Computed values

* gaseous [B(OMe)3]2: PBE0-D3(BJ) molecular dipole moment 0.00 D, HOMO energy, E_HOMO -8.06 eV, calculated HOMO-LUMO separation 7.94 eV, ZPE correction to the electronic energy 704.1 kJ/mol, standard entropy S° at 298 K 601 J/(mol K), harmonic frequency of the strongest IR band 1406 cm⁻¹
* gaseous GeCl4(py), py: pyridine: PBE0-D3(BJ) molecular dipole moment 7.35 D, HOMO energy, E_HOMO -8.27 eV, calculated HOMO-LUMO separation 5.99 eV, ZPE correction to the electronic energy 254.4 kJ/mol, standard entropy S° at 298 K 479 J/(mol K), harmonic frequency of the strongest IR band 431 cm⁻¹
* gaseous 1,3,5-C6H3F3, name: 1,3,5-trifluorobenzene: ωB97M-V without VV10//ωB97X-D3(BJ) electric dipole moment 0.00 D, mean static electronic polarizability ⟨α⟩ 10.3 Å3
* single gas-phase pair of neutral Al and S atoms, lowest state identified, negative values mean the sulfur end is negative: scalar-relativistic r²SCAN μ(R = 1.5 Å) -2.24 D, μ(R = 1.6 Å) -2.61 D, μ(R = 1.8 Å) -3.26 D
* gaseous Si(NMe2)3(OiPr): PBE0-D3(BJ) molecular dipole moment 0.94 D, HOMO energy, E_HOMO -5.91 eV, calculated HOMO-LUMO separation 5.66 eV, ZPE correction to the electronic energy 915.1 kJ/mol, standard entropy S° at 298 K 595 J/(mol K), harmonic frequency of the strongest IR band 1027 cm⁻¹
* single gas-phase pair of neutral Ti and Rb atoms, lowest state identified, negative values mean the rubidium end is negative: scalar-relativistic r²SCAN μ(R = 1.2 Å) -0.11 D, μ(R = 1.3 Å) -0.06 D, μ(R = 1.4 Å) 0.26 D, μ(R = 1.5 Å) 0.70 D, μ(R = 1.6 Å) 1.25 D, μ(R = 1.8 Å) 2.53 D
* gaseous Ir(EtCp)(CO): ωB97X-D3(BJ) electric dipole moment 3.22 D
* gaseous [CuCl]2: PBE0-D3(BJ) molecular dipole moment 0.02 D, HOMO energy, E_HOMO -6.96 eV, calculated HOMO-LUMO separation 4.87 eV, ZPE correction to the electronic energy 7.6 kJ/mol, standard entropy S° at 298 K 335 J/(mol K), harmonic frequency of the strongest IR band 313 cm⁻¹
* gaseous ZnCl2, from the crystal with space group I-42d, 2 formula units per primitive cell: rev-vdW-DF2 electric dipole moment 0.00 D, lowest harmonic vibrational frequency 107 cm⁻¹
* gaseous Cu2(C8H17N2O)2 (C8H17N2O has SMILES COC(=NC(C)C)[N-]C(C)C), from the crystal with space group P-1, 4 formula units per primitive cell: rev-vdW-DF2 electric dipole moment 1.07 D, mean r(Cu–N) 1.871 Å, mean bridged Cu-Cu distance 2.445 Å
* single gas-phase pair of neutral Cr and Mn atoms, lowest state identified, negative values mean the manganese end is negative: scalar-relativistic r²SCAN μ(R = 0.2 Å) 0.41 D, μ(R = 0.25 Å) 0.31 D, μ(R = 0.3 Å) 0.12 D, μ(R = 0.35 Å) 0.03 D, μ(R = 0.4 Å) 0.39 D, μ(R = 0.45 Å) 0.29 D
* gaseous CoF3: PBE0-D3(BJ) molecular dipole moment 0.00 D, HOMO energy, E_HOMO -11.09 eV, calculated HOMO-LUMO separation 5.87 eV, ZPE correction to the electronic energy 15.9 kJ/mol, standard entropy S° at 298 K 308 J/(mol K), harmonic frequency of the strongest IR band 750 cm⁻¹
* gaseous MoO(SiH2Cl)Cl2: ωB97X-D3(BJ) electric dipole moment 1.13 D
* gaseous SiCl2(CH3)2: PBE0-D3(BJ) μ 2.41 D, HOMO eigenvalue -8.64 eV, calculated HOMO/LUMO gap, ΔE(H-L) 8.30 eV, zero-point correction 203.6 kJ/mol, standard entropy S° at 298 K 359 J/(mol K)
* gaseous GaMe(NMe3), name: methyl(trimethylamine)gallium: ωB97M-V without VV10//ωB97X-D3(BJ) electric dipole moment 3.33 D
* gaseous NiCl2(thf), name: dichloro(tetrahydrofuran)nickel: ωB97M-V without VV10//ωB97X-D3(BJ) electric dipole moment 6.33 D
* single gas-phase pair of neutral Nb and Hf atoms, lowest state identified, negative values mean the hafnium end is negative: scalar-relativistic r²SCAN μ(R = 0.35 Å) 2.28 D, μ(R = 0.4 Å) 0.51 D, μ(R = 0.45 Å) -1.49 D, μ(R = 0.5 Å) -0.32 D, μ(R = 0.6 Å) 0.52 D, μ(R = 0.7 Å) 0.49 D
* gaseous Mg(acac)2(SMe2), acac: acetylacetonato: PBE0-D3(BJ) molecular dipole moment 1.92 D, HOMO energy, E_HOMO -6.30 eV, calculated HOMO-LUMO separation 5.35 eV, ZPE correction to the electronic energy 796.8 kJ/mol, standard entropy S° at 298 K 683 J/(mol K), harmonic frequency of the strongest IR band 1661 cm⁻¹
* gaseous GaH2F, name: fluorodihydridogallium: ωB97M-V without VV10//ωB97X-D3(BJ) electric dipole moment 2.37 D
* gaseous IrH(Me-amd)Cl(CO)2, Me-amd: N,N'-dimethylacetamidinate: ωB97X-D3(BJ) electric dipole moment 3.98 D
* single gas-phase pair of neutral Se and Hg atoms, lowest state identified, negative values mean the mercury end is negative: scalar-relativistic r²SCAN μ(R = 2.4 Å) 0.93 D
* single gas-phase pair of neutral Ti and Br atoms, lowest state identified, negative values mean the bromine end is negative: scalar-relativistic r²SCAN μ(R = 0.6 Å) 0.90 D, μ(R = 0.7 Å) 1.64 D, μ(R = 0.8 Å) 1.99 D, μ(R = 0.9 Å) 1.37 D, μ(R = 1 Å) 0.22 D, μ(R = 1.1 Å) 0.23 D
* gaseous Sn(tBu)Cl3, from the crystal with space group P21/m, 2 formula units per primitive cell: rev-vdW-DF2 electric dipole moment 4.70 D, lowest harmonic vibrational frequency 23 cm⁻¹, mean r(Sn–Cl) 2.351 Å, mean r(Sn–C) 2.206 Å
* single gas-phase pair of neutral P and Cl atoms, lowest state identified, negative values mean the chlorine end is negative: scalar-relativistic r²SCAN μ(R = 0.15 Å) -1.31 D, μ(R = 0.2 Å) -0.78 D, μ(R = 0.25 Å) 0.32 D, μ(R = 0.3 Å) 0.46 D, μ(R = 0.35 Å) 0.12 D, μ(R = 0.4 Å) 0.55 D